{"compound": "gas-phase dissociative electron attachment e⁻ + Ta(NtBu)Br2 → TaBr2⁻ + NtBu", "method": "ωB97M-V//ωB97X-D3(BJ)", "remark": "not checked against measurements; a ground state's spin is unsure", "0 K thermochemical threshold energy [eV]": 4.28}
{"compound": "interstitial F in a stack of monoclinic HfO2(010) between TiN(001) electrodes with 7.5 more O per nm²", "system": "0.6 Å from the electrode's outer plane at interface 1, 9.4×10¹³ per cm²", "method": "DFT-HSE06", "remark": "one site in one model; includes a wider rearrangement of the stack; not checked against measurements", "E^f at E_F of the metal electrode, vs. F2 molecules [eV]": -2.76}
{"compound": "(0001) face of beta-Si3N4 carrying 6.0 NH2 sites and 6.0 NH sites per nm²", "system": "band of the symmetric N-H stretch of hydrogen-bonded NH2 bonded to Si (the higher in wavenumber of 2 such; 2 modes per cell) at the reacting site after the step N-MoF5* + N2H4 → N-MoF4(NHNH2)* + HF (earlier: MoF6 binds at N-H and loses F as HF; one surface proton had also moved), 1.5 nm² per periodic cell", "method": "rev-vdW-DF2", "remark": "such values missed their lab check in r2SCAN+rVV10; the product may have lower forms", "intensity-weighted mean harmonic frequency [cm-1]": 3414}
{"compound": "Pd segregated to the Σ3(110) twist grain boundary of bcc Mo", "system": "solute concentration at the boundary of 1 atom/0.84 nm²", "method": "DFT-r2SCAN", "remark": "not checked against measurements", "FS segregation energy with the solute in its most stable site on either fracture surface, substitutional site in bulk Mo as zero (negative = bound) [eV]": -1.32}
{"compound": "m-HfO2 (011) slab in vacuum (P21/c, 8 cation layers)", "system": "with 4 adsorbed H2O per face in a 37 Å² surface unit cell", "method": "LDA on r²SCAN+rVV10 geometries", "remark": "not checked against measurements", "energy measured from the monoclinic (P21/c) bulk and a reservoir of free H2O at 0 K [meV per cation]": -298.4}
{"compound": "rock salt Al0.67Sc0.33N with Ga on 50% of the cation sites", "system": "stress-free, one quasi-random Ga24Sc16Al8N48 cell", "method": "DFT-PBEsol", "remark": "the same calculation in r2SCAN+rVV10 missed its lab check", "energy difference from the wurtzite phase, E − E_wurtzite [meV per formula unit]": 263.4}
{"compound": "gaseous SiH2(NMe3)", "system": "name: dihydrido(trimethylamine)silicon", "method": "ωB97M-V without VV10//ωB97X-D3(BJ)", "remark": "not checked against measurements", "mean electronic polarisability at zero frequency [Å³]": 12.9}
{"compound": "gaseous Mo(CO)(NH3)", "system": "name: ammine(carbonyl)molybdenum", "method": "B2GP-PLYP-D3(BJ)//ωB97X-D3(BJ)", "remark": "not checked against measurements", "vertical IP [eV]": 5.57, "adiabatic IE [eV]": 5.28, "EA_v [eV]": 0.46, "EA (adiabatic) [eV]": 0.50, "vertical photodetachment energy of the anion [eV]": 0.49}
{"compound": "SiGe (F-43m) with C replacing 1.56% of the Ge atoms (3.7×10²⁰ cm⁻³)", "system": "ordered alloy, neutral dopants in a periodic supercell, undoped r2SCAN lattice parameters, without SOC", "method": "LAK on r²SCAN geometries", "remark": "not checked against measurements", "number of delocalized host-band carriers per dopant atom": 0.00}
{"compound": "amorphous InGaZnO4", "system": "O atom (bonded to 3 In; 3.11 Å from the defect) (the higher in shift of 2 such) at an O vacancy holding one H (charge -1; as H on metal; the missing O was bonded to 1 In, 1 Ga and 1 Zn; nearest metals In at 1.5 Å, Ga at 1.6 Å, Ga at 2.6 Å, Ga at 3.5 Å and Ga at 3.6 Å)", "method": "DFT-r2SCAN", "remark": "not checked against measurements; a learned potential made the glass; the structure isn't a minimum in HSE06; metals trap two of the electrons, and in HSE06 such forms are almost never as stable as charge +1; without the cell's charged background, about 0.2 eV higher per unit of positive charge; with the core hole its sign may differ", "initial-state O 1s core-level binding energy shift relative to the O average in the defect-free film [eV]": -0.50, "defect-induced initial-state shift in the O 1s binding energy of the same atom [eV]": -0.08}
{"compound": "porous organosilicate glass (SiCOH) with a CH3:Si ratio of 2:3 (Si27C18O45H54 model)", "system": "one Ne atom, static structure, most stable location in one simulation box, center-to-nearest-atom distance in undisturbed glass: 3 Å, shortest contact: Ne···H 2.99 Å", "method": "r²SCAN+rVV10", "remark": "the glass is a bond-switching model", "highest harmonic frequency of the guest (host atoms fixed) [cm-1]": 50, "2nd highest harmonic frequency of the guest (host atoms fixed) [cm-1]": 50}
{"compound": "diamond cubic silicon", "space_group": "Fd-3m", "system": "C_{i}-B_{Si} associate, charge 0, spin 1/2, about C2v symmetry, nucleus: B with 1 C at 1.47 Å and 2 Si at 2.04 Å, part of the defect, 1.47 Å from the atom with the most spin", "method": "r²SCAN on HSE06 geometries", "remark": "in a test radical the isotropic part was over 25% off the all-electron value", "isotropic hyperfine parameter a for ¹¹B [MHz]": -27.2, "dipolar hyperfine coupling T of ¹¹B (A∥ = a_iso + 2T) [MHz]": -1.54}
{"compound": "CH3CH(CH3)O/Ru(0001)", "method": "RPBE//rev-vdW-DF2", "remark": "the same calculation in rev-vdW-DF2 missed its lab check", "formation energy relative to CH4(g), H2O(g) and H2(g) [eV]": 2.53}
{"compound": "non-crystalline In–Ga–Zn oxide with [In]:[Ga]:[Zn] = 1:1:4", "system": "Zn atom (bonded to 4 O; 3.69 Å from the defect) at interstitial H (charge -1; as a hydroxyl; nearest metals Zn at 2.4 Å, Zn at 2.4 Å, Ga at 3.1 Å, In at 3.4 Å and Ga at 3.4 Å)", "method": "DFT-r2SCAN", "remark": "not checked against measurements; a learned potential made the glass; metals trap two of the electrons, and in HSE06 such forms are almost never as stable as charge +1; without the cell's charged background, about 0.2 eV higher per unit of positive charge; with the core hole its sign may differ", "initial-state Zn 1s core-level binding energy shift relative to the Zn average in the defect-free film [eV]": -0.29, "defect-induced initial-state shift in the Zn 1s binding energy of the same atom [eV]": 0.13}
{"compound": "GaN with 41.7% cation-site Lu doping in the layered-hexagonal (h-BN-type) phase, layers held planar", "system": "no applied stress, one SQS realization with cell contents Ga28Lu20N48", "method": "DFT-PBEsol", "remark": "the same calculation in HSE06 missed its lab check", "calculated electronic band gap (counting any defect levels) [eV]": 1.08}
{"compound": "amorphous-phase GeS2", "system": "reaction S-S + HF → S-F + H-S of one molecule with one S-S bond, at one 2.06 Å bond picked for a low transition state, with the attacked S bonded to 2 S, and the leaving S to 1 S and 1 Ge at an angle of 96° to the bond", "method": "PBE0-D3(BJ) on r²SCAN+rVV10 geometries", "remark": "not checked against measurements; a learned potential made the glass", "energy of the pre-reaction complex relative to the gas-phase molecule and the bare glass [eV]": -0.26}
{"compound": "the gas-phase ion-pair formation e⁻ + RuCl3(NH2) → RuCl2(NH2)⁺ + Cl⁻ + e⁻", "method": "B2GP-PLYP-D3(BJ)//ωB97X-D3(BJ)", "remark": "not checked against measurements; spin-contaminated", "0 K thermochemical threshold energy [eV]": 7.99}
{"compound": "bare AlN(10-10)", "system": "N atom (in C2H6N; bonded to 2 C, and to Al of the surface) of the adsorbed product of the step SiMe3(NMe2) → SiMe3* + NMe2*, coverage 1.08 per nm²", "method": "HSE06 ΔSCF on r²SCAN+rVV10 geometries", "remark": "its lab check passed, but had no case like this; the product may have lower forms", "N 1s BE (vs. E_vac of the adsorbate-free surface, one-point calibration to experiment) [eV]": 402.16, "N 1s chemical shift referenced to the substrate's own N 1s line [eV]": 1.04}
{"compound": "a-In-Zn-O (cation ratio In:Zn = 1:5)", "system": "Zn atom (bonded to 4 O at 1.93 to 2.02 Å), no defects, quench #2", "method": "HSE06 on r²SCAN geometries", "remark": "such values missed their lab check; a learned potential made the glass", "⁶⁷Zn NMR quadrupolar coupling parameter C_Q [MHz]": -19.8}
{"compound": "surface-bound OH on the (111) facet of iridium", "system": "slab cell with a surface area of 1.03 nm²", "method": "rev-vdW-DF2", "remark": "a forced packing, past saturation", "E_form per adsorbate (mean, 16.5 nm⁻², reference states H2O(g), H2(g)) [eV]": 0.17}
{"compound": "Ta4AlC3 MAX phase", "system": "r2SCAN-relaxed structure", "method": "r²SCAN+SOC", "ballistic conductance per unit area across the (0001) plane [×10¹⁵ S/m²]": 0.301, "ballistic conductance per unit area across the (10-10) plane [×10¹⁵ S/m²]": 0.403, "ballistic conductance per unit area across the (11-20) plane [×10¹⁵ S/m²]": 0.411, "ballistic conductance per unit area across the (10-11) plane [×10¹⁵ S/m²]": 0.403}
{"compound": "gas-phase reaction AlH2(OEt) → AlH3 + MeCHO", "method": "ωB97M(2)//PBE0-D3(BJ)", "remark": "not checked against measurements", "reaction enthalpy at 298 K [kJ/mol]": 198.0}
{"compound": "amorphous In-Ga-Zn oxide (In:Ga:Zn = 2:3:1)", "system": "O atom (bonded to 2 Ga and 1 Zn; to 1 In, 2 Ga and 1 Zn without the defect; 1.92 Å from the defect) at an O vacancy (charge 0; the missing O was bonded to 1 In and 3 Ga; nearest metals In at 1.8 Å, Ga at 2.0 Å, Ga at 2.3 Å, Ga at 2.3 Å and Zn at 3.5 Å)", "method": "HSE06 on r²SCAN geometries", "remark": "such values missed their lab check; a learned potential made the glass", "nuclear quadrupole coupling constant C_Q of ¹⁷O [MHz]": 5.23}
{"compound": "non-crystalline In–Ga–Zn oxide with [In]:[Ga]:[Zn] = 2:1:1", "system": "O atom (bonded to 3 In and 1 Ga; 3.33 Å from the defect) at interstitial H (charge -1; as a hydroxyl; nearest metals Ga at 2.5 Å, Ga at 2.6 Å, In at 2.8 Å, Ga at 3.1 Å and Ga at 3.1 Å)", "method": "DFT-r2SCAN", "remark": "not checked against measurements; a learned potential made the glass; it may ionize in a larger cell; metals trap two of the electrons, and in HSE06 such forms are almost never as stable as charge +1; includes a lasting rearrangement of the glass; without the cell's charged background, about 0.2 eV higher per unit of positive charge; with the core hole its sign may differ", "initial-state O 1s core-level binding energy shift relative to the O average in the defect-free film [eV]": -0.15, "defect-induced initial-state shift in the O 1s binding energy of the same atom [eV]": 0.00}
{"compound": "a-Al2O3 with an OH site density of 7.2 sites/nm²", "system": "reaction Mo(CO)6 → Mo(CO)5* + CO at a full inhibitor layer of HCOOH (bound by HCOOH + OH* → CHO2* + H2O; 4.5 per nm²), in-plane cell area 1.11 nm²", "method": "ωB97M-V//r²SCAN+rVV10", "remark": "not checked against measurements; one patch of a glass that a learned potential made; the slab has a lower form", "energy of the adsorbed products relative to the separated reactants [eV]": 1.09, "reaction energy to the fully separated products, referenced to the separated reactants [eV]": 1.27}
{"compound": "Sc- and Ta-codoped o-Hf0.5Zr0.5O2 (Pca2₁), Sc at 6.25% and Ta at 6.25% of the cation sublattice", "system": "zero stress, single Hf14Zr14Sc2Ta2O64 SQS, lowest-energy unconstrained switching path found, 32 f.u. reversed", "method": "HSE06 on r²SCAN+rVV10 geometries", "remark": "not checked against measurements", "polarization switching barrier [meV per formula unit]": 65.9}
{"compound": "hydroxylated monoclinic ZrO2(-111), with 4.5 bridging OH per nm²", "method": "r²SCAN+rVV10", "remark": "a thin slab's edges, which may be those of its other face", "valence band maximum relative to vacuum [eV]": -6.50, "energy of the bottom of the conduction band, with the vacuum level as zero [eV]": -2.13}
{"compound": "amorphous In-Ga-Zn oxide (In:Ga:Zn = 4:1:1)", "system": "Ga atom (bonded to 5 O; 3.35 Å from the defect) at interstitial H (charge -1; as H on metal; nearest metals In at 1.8 Å, Zn at 2.1 Å, In at 2.6 Å, Zn at 2.8 Å and In at 3.0 Å)", "method": "DFT-r2SCAN", "remark": "such values missed their lab check; a learned potential made the glass; usually not the lowest form at this charge", "NQCC C_Q for Ga-71 [MHz]": 23.3, "quadrupolar asymmetry parameter η_Q": 0.61}
{"compound": "F in place of O at the 180° domain wall on (100) in polar orthorhombic (Pca21) HfO2", "system": "with the tetragonal pattern reversed and the polar layers in register, charge +1, defect at (0.25, 0.75, 0.25) of the non-polar parent's cell, 3-fold O site, one defect per 51 Å² of wall", "method": "LDA on r²SCAN+rVV10 geometries", "remark": "not checked against measurements; uncorrected for its images' field, which can attract the wall", "absolute domain-to-domain energy difference of the defect [eV]": 0.000}
{"compound": "non-crystalline In–Ga–Zn oxide with [In]:[Ga]:[Zn] = 2:1:2", "system": "In atom (bonded to 6 O; 3.64 Å from the defect) at interstitial H (charge -1; as H on metal; nearest metals In at 1.8 Å, Zn at 1.8 Å, In at 3.0 Å, Zn at 3.1 Å and Zn at 3.2 Å)", "method": "DFT-r2SCAN", "remark": "not checked against measurements; a learned potential made the glass; usually not the lowest form at this charge; without the cell's charged background, about 0.2 eV higher per unit of positive charge; with the core hole its sign may differ", "initial-state In 1s core-level binding energy shift relative to the In average in the defect-free film [eV]": -0.31, "defect-induced initial-state shift in the In 1s binding energy of the same atom [eV]": -0.29}
{"compound": "YZnSn2", "space_group": "P4/nmm", "system": "r2SCAN-relaxed structure", "method": "r²SCAN + Boltzmann transport with a constant relaxation time", "remark": "this method missed its lab check on Hall coefficients for a constant mean free path", "low-field Hall coefficient R_0 for H ∥ a at T = 295 K [×10⁻¹⁰ m³/C]": 0.657, "295 K low-field ordinary Hall coefficient (B along c, electrons negative, holes positive) [×10⁻¹⁰ m³/C]": 0.968, "295 K ordinary Hall coeff. (low field, avg. over directions, − for electrons, + for holes) [×10⁻¹⁰ m³/C]": 0.761}
{"compound": "dissociation of adsorbed BH2Cl into adsorbed BH2 and Cl on Co(0001)", "method": "harmonic transition-state theory on rev-vdW-DF2", "remark": "this method missed its lab check on barriers", "log₁₀ of the forward rate constant k_f (s⁻¹) at 200 °C": 10.4, "log₁₀ of the forward rate constant k_f (s⁻¹) at 300 °C": 10.9, "log₁₀ of the forward rate constant k_f (s⁻¹) at 400 °C": 11.2, "log10 of the reverse rate constant in s⁻¹ at 300 °C, per site at unit coverages": 7.8, "log10 γ at 300 °C, γ = reaction probability per gas-surface collision": 0.0}